DFT results

compound & case & method & remark & mean energy of the Sb p level in the conduction band (above the valence band edge) [eV] & bottom of the Sb p level in the conduction band (above the valence band edge) [eV] & top of the Sb p level in the conduction band (above the valence band edge) [eV] & filling of the Sb p level in the conduction band [%] & share on Sb of the Sb p level in the conduction band [%] \\
\hline
Sb-doped InGaZnO$_{4}$ (R3m, 25% of Zn sites substituted, 3.1×10²¹ cm⁻³) & crystal with Ga and Zn in separate layers, periodic array of neutral dopants, at the undoped r2SCAN lattice, site symmetry m, no spin-orbit coupling & LAK on r2SCAN geometries & not checked against measurements; its carriers are neither clearly free nor bound; the valence band edge is ill-defined & 5.19 & 4.58 & 5.69 & 0.0 & 37 \\